At the optB88-vdW level, orthorhombic AlV5 [Cmmm] shows an energy of formation of -0.10 eV/atom.

According to LDA, cubic IrW7 [Pm-3] has a volume of 15.3 Å³/atom.

At the HSE level, trigonal Al4N3P [P3m1] (P = 6 GPa) shows a lowest optical phonon at the zone centre (negative if imaginary) of 102.6 cm⁻¹.

At the GGA-PBEsol level, trigonal CdS4Te2Zn5 [P3m1] shows a volume of 22.8 Å³/atom.